Calculated properties

Compound	Symmetry	Theory	Calculated band gap E_g [eV]
SrPbCu2O4	Imm2	HSE06	0.89
Mg2P2O7·2H2O	Imm2	DD-r²SCANH	10.11
NaTaS3	C2/m	r²SCAN	0.17
ZnCl2	Pna21	HSE06	5.59
CdAs2Te2	C2221	HSE06	1.28
LuBiTa2O8	I-4	HSE06	4.67
KLiZnTe2	I-4m2	an optimally tuned hybrid with spin-orbit coupling	2.72
Li5CuO3	P2/m	r²SCANh	2.70